Computed values

Within RPBE, Ag at the Σ7 (321)[-111] symmetric tilt grain boundary in fcc Rh (one solute atom per 0.81 nm²) (remark: only its sign in r2SCAN was checked against measurements) is found to have a free-surface minus interface segregation energy per solute atom (Rice-Wang, negative = embrittling), with the most stable site on either fracture surface of -1.38 eV.

Ta substituting for Ni at the Σ3 (111)[1-10] symmetric tilt grain boundary in NiAl with the CsCl structure (solute coverage of one atom per 0.57 nm²) was studied in r²SCAN (remark: not checked against measurements; the fracture surfaces are metastable), where its free-surface minus interface segregation energy per solute atom (Rice-Wang, negative = embrittling), with the most stable site on either fracture surface equals -0.80 eV, its Δ(2γ_int), solute at its most stable site on either fracture surface equals -0.23 J/m^2 and its energy to transfer the solute from a substitutional site in bulk NiAl to its most stable site on either fracture surface equals -1.52 eV.

Within GGA-PBEsol, hydrogen at a Σ = 19 (331)[1-10] symmetrical tilt boundary in an fcc copper bicrystal (solute coverage of one atom per 1.11 nm²) (remark: only its sign in r2SCAN was checked against measurements) is found to have a free-surface minus interface segregation energy per solute atom (Rice-Wang, negative = embrittling), with the most stable site on either fracture surface of -0.51 eV.

F at the Cu(111)/Ta₂N(0001) coincidence interface (trigonal Ta₂N, Ta-terminated) (one solute per 0.72 nm² of interface, lattice-matched at 13:9 surface cells with a 13.9° twist, mismatch strain of -1.2% and -1.2% taken up by Ta₂N) was studied in r²SCAN (remark: this method missed its lab check; an idealized interface, with no sites tried inside the Ta2N; the conductor would break within itself first), where its solute-induced change in the work of separation per solute atom in the Rice-Wang model, solute on the Cu side after fracture (negative = embrittling) equals -1.26 eV and its areal change in interface separation energy caused by the solute, solute left on the Cu surface equals -0.28 J/m^2.